formula	space group	case	measured	functional	result
orthorhombic CaIrSn2	No. 63	-	-	r²SCAN	heat of formation -0.63 eV/atom
CuGa2AsTe2	I-4m2	temperature: 300, mass of: As, mass: 124.5	-	Boltzmann equation in r²SCAN+rVV10, with As's mass set to 124.5	directionally averaged κ_L at 300 K from the r2SCAN phonon BTE with one element's mass altered 16.80 W/mK; phonon thermal conductivity κ_ph in the highest-κ direction at 300 K, from the Boltzmann equation with r2SCAN and a modified mass for one element 19.06 W/mK; minimum over directions of the lattice thermal conductivity κ_l at 300 K from r2SCAN Boltzmann transport with mass substitution on one element 12.29 W/mK; ratio of maximum to minimum directional lattice thermal conductivity at 300 K from the Boltzmann transport equation with r2SCAN and an altered atomic mass for one element 1.55; κ_lat (avg., isotopically pure, 300 K, r2SCAN-BTE, mass of one element modified) 17.21 W/mK; mean phonon Γ/ω at 300 K (r2SCAN BTE, atomic mass of one species altered) 0.76 %
chalcopyrite AgAlS2	-	-	refractive index = 2.3 (chalcopyrite)	r²SCAN with independent particles and HSE06's gap, at long wavelengths	independent-particle birefringence Δn in the long-wavelength limit 0.055; n(0) (IPA) 2.26
YAgTe2	P-421m	(101) surface	-	r²SCAN+rVV10	γ_surf 0.61 J/m2
LiCuO	I4/mmm	-	-	r²SCAN	volumetric mass density 4.26 g/cm³; atomisation energy per atom 4.07 eV/atom
orthorhombic YRuCu	No. 74	-	-	r²SCAN, from the Fermi surface	mean plasma frequency 4.25 eV
triclinic Ca4TiSn3Si4O20	No. 2	gap: HSE06, wavelength: 589, thickness: 500	-	r²SCAN with independent particles and HSE06's gap, at long wavelengths	n(0) (IPA) 1.773; independent-particle birefringence Δn in the long-wavelength limit 0.052
rhombohedral HoOF	-	-	-	r²SCAN	shear modulus G 74 GPa; Young's modulus 193 GPa